First-principles data

Task: estimate the PBEsol result for the (0 1 0) As4Ba2In2Sr surface (C2/m) (6.5-Å-thick slab).
Answer: CBM depth below vacuum 3.08 eV

Task: estimate the AM05 result for the (1 0 0) AsGa2In3Sb4 surface (Imm2) (8.9-Å-thick slab).
Answer: CBM depth below vacuum 3.77 eV

Task: estimate the LDA result for a (1 0 0) slab of BaAl2S4 (barium aluminum sulfide) (I422) (3.8-Å-thick slab).
Answer: CBM depth below vacuum 3.22 eV

Task: estimate the r2SCAN result for a (0 0 1) slab of ferropseudobrookite (ferrous dititanate) (10.0-Å-thick slab).
Answer: CBM depth below vacuum 3.45 eV

Q: What does r2SCAN+D4 give for the (0 1 0) CaGaLiN2 surface (P21/c) (6.9-Å-thick slab)?
A: The CBM depth below vacuum is 1.99 eV.

Q: What does r2SCAN give for the (0 1 0) Ga2In3P4Sb surface (Cm) (4.1-Å-thick slab)?
A: The CBM depth below vacuum is 3.55 eV.

Q: What does HSE06+D3(BJ) give for a sheet of Te2Se (P63mc) (4 layers) (remark: doubtful)?
A: The CBM depth below vacuum is 5.91 eV.

Q: What does r2SCAN+rVV10 give for the (0 1 0) C2CoLa surface (Cc) (8.1-Å-thick slab)?
A: The CBM depth below vacuum is 2.91 eV.

Q: What does HSE03 give for the (100) surface of Li2BaAs2 (I4/mmm) (9.0 Å film)?
A: The CBM depth below vacuum is 2.26 eV.

Q: What does HSE06 give for a (0 1 0) slab of GeS2 (germanium disulphide) (Fdd2) (15.0-Å-thick slab)?
A: The CBM depth below vacuum is 4.26 eV.

Q: What does HISS give for the (1 1 0) ordered Mg0.2Cd0.8O surface (I4/mmm) (9.3-Å-thick slab) (remark: doubtful: this k-mesh is coarse for a metal)?
A: The CBM depth below vacuum is 3.57 eV.

Q: What does PBEsol+D3(BJ) give for a nanosheet of SSeSn (C2/m) (1-layer)?
A: The CBM depth below vacuum is 5.18 eV.

Task: estimate the r2SCAN result for a nanosheet of ordered GeS0.25Se0.75.
Answer: CBM depth below vacuum 3.23 eV

Q: What does HSE06+D3 give for a nanosheet of ordered Hf0.25Zr0.75S2 (R-3m) (number of layers: 2)?
A: The CBM depth below vacuum is 5.18 eV.

Q: What does HSE06 give for the (0 1 0) CdMgSSe surface (Pmc21) (7.2-Å-thick slab)?
A: The CBM depth below vacuum is 3.76 eV.

Task: estimate the HISS result for the (0 1 0) BiTe4Tl5 surface (C2/m) (9.0-Å-thick slab).
Answer: CBM depth below vacuum 3.49 eV